Computed values

Task: estimate the DFT (PBEsol) result for Pt2Co4NiIr3Al10 (space group Cm, no. 8).
Answer: mean nearest-neighbour (NN) distance of nickel for a coordination number of 8 2.470 Å and mean nearest-neighbour (NN) distance of iridium for a coordination number of 8 2.558 Å

Q: What does DFT (r2SCAN) give for Mo2Co3NiSi6 (space group Pm, no. 6)?
A: The mean nearest-neighbour (NN) distance of nickel for a coordination number of 8 is 2.365 Å and the mean nearest-neighbour (NN) distance of cobalt for a coordination number of 8 is 2.351 Å.

Task: estimate the DFT (r2SCAN) result for Hf2FeCoNi5 (space group P-1, no. 2).
Answer: mean nearest-neighbour (NN) distance of nickel for a coordination number of 8 2.527 Å